Calculated properties

We ran PBE+D3(BJ) on a two-dimensional (2D) nanosheet of ordered Sb2Se1.5Te1.5 (C2/m) (2-layer slab) and found that its cleavage energy is 0.44 J m⁻².
When a neutral missing indium atom (v_In) (site 2 of 2) in ordered In0.4Ga0.2Al0.4P (Cm) (30-atom simulation cell) is calculated with DFT (r2SCAN) (remark: doubtful: the moment doesn't fit the electron count, so bands are partly filled on this k-mesh), the calculated largest eigenvalue gap in the neighborhood of the Fermi level is 1.079 eV and the calculated gap between the highest occupied and lowest unoccupied levels is 0.000 eV.
We ran HSE06@PBE on the (11-20) surface of InAlSb2 (P3m1) (11.2 Å film) and found that its electron affinity χ is 3.71 eV.
When a NiCoB(110) slab (Fmmm) (slab thickness = 5.3 Å) is calculated with SevenNet-l3i5 (machine-learned potential), the specific surface energy is 2.55 J m⁻².
When an ordered Zr0.5Ti0.5S2(010) slab (P21/m) (slab thickness = 5.5 Å) is calculated with DFT (PBEsol), the calculated lowest direct band-gap energy E_dir is 0.549 eV.
When a bismuth substitutional on zirconium (Bi_Zr) in ordered Hf0.5Zr0.5S2 (C2/m) (25% Bi substitution) is calculated with DFT (r2SCAN) (remark: doubtful), the net magnetic moment of the simulation cell (spin only) is 0.124 μB and the maximum site-projected spin moment is 0.011 μB.
When a sulfur substitutional on nitrogen (S_N) (site 1 of 3) in GaIn3N3As (Cm) (16.7% S-doped, at a (11-20) biaxial strain of +1% (ordered structure's axes)) is calculated with DFT (PBE), the calculated gap between the highest occupied and lowest unoccupied levels is 0.000 eV.
When a neutral missing silicon atom (v_Si) (next to 5 Ge, 3 Mo and 2 W) in ordered W0.5Mo0.5GeSi (Cm) (36-atom simulation cell) is calculated with DFT (PBE), the N(E) within ~0.4 eV of EF is 0.332 states/eV per atom.